crystal, symmetry, system, method, remark, result
V10Mo, C2/m, "(100) surface, 15.9 Å film", HSE, doubtful: it includes the strain energy of another functional's geometry, specific surface energy 2.78 J/m²
ZrTiAg, -, "(100) surface slab, ca. 9 Å thick", r²SCAN, -, average DOS within approximately ±0.2 eV of the Fermi level 1.011 states/eV per atom
ordered Sn₀.₂₅Si₁.₂₅Ge₀.₅C, "Pm, no. 6", "neutral silicon monovacancy (V_Si) (site 3 of 5), supercell of 24 atoms", r²SCAN, -, mean radial shift ⟨Δr⟩ of the defect's first neighbours (negative if inward) 0.021 Å; maximum change in position of a host atom 1.887 Å
YGa2Sb, P4/mmm, "Sn substituting for Sb, 1 in 8", r2SCAN+SOC, -, average DOS within approximately ±0.4 eV of the Fermi level 0.357 states/eV per atom
In6NP3As2, Pm, "Ge substituting for In (site 2 of 6), 1 in 12", r²SCAN, -, cell length a 7.118 Å; unit-cell edge length b 4.106 Å; c-axis lattice parameter 10.01 Å; average distance from the impurity site to the 4 nearest atoms 2.436 Å; relative change in volume per atom -0.958 %
Ni3GeSe4, I-42m, -, HSE, -, average DOS within approximately ±0.2 eV of the Fermi level 0.522 states/eV per atom
Y₂ScN₃, "P3̄m1, no. 164", "(112̄0) face, d_slab = 10.0 Å", GGA-PBEsol, -, electron affinity χ 2.48 eV
Cs₂LiAgBr₂Cl₂, "Pmm2, no. 25", -, rVV10, doubtful: the cell and its end members may not have kept one structure, ΔH_mix relative to Cs₂LiAgBr₄ (P4mm) and Cs₂LiAgCl₄ (P4mm) 11.06 meV atom⁻¹
Zr₃PdZn₂, "P4/mmm, no. 123", -, r²SCAN, -, average DOS within approximately ±0.4 eV of the Fermi level 0.739 states/eV per atom
orthorhombic copper germanate, -, -, r2SCAN+D3(BJ), not the ground state, largest atomic spin magnetic moment 0.682 μ_B
Ba4SrIn6, P-6m2, "Al substituting for In (10-fold site), 1 in 18", r²SCAN, -, substitution energy E_sub 0.58 eV
ZrSn₂O₆, "P3̄1m, no. 162", "scandium on the zirconium site (Sc_Zr), 1 out of 6", DSH, "doubtful: the k-mesh, or the interpolation on it, may be too coarse", calculated maximum bandgap in the neighbourhood of the Fermi energy 4.937 eV; calculated electronic gap between occupied and empty levels 0.755 eV